According to CCSD(T)//PBE0-D3(BJ), the gas-phase reaction InCl2(hfac) → InCl2 + hfac (hfac: hexafluoroacetylacetonato) (remark: not checked against measurements) has a bond dissociation enthalpy at 298 K of 368.1 kJ/mol.
At the scalar-relativistic ωB97M-V level, the rubidium–indium neutral-atom pair in isolation (CM-frame energies, classical scattering off the repulsive wall of the lowest electronic state found) (remark: not checked against measurements) shows a momentum-transfer cross section (at 100 eV) of 5.21 Å², a momentum-transfer cross section (at 300 eV) of 3.20 Å², a momentum-transfer cross section (at 1000 eV) of 1.79 Å² and a momentum-transfer cross section (at 3000 eV) of 0.937 Å².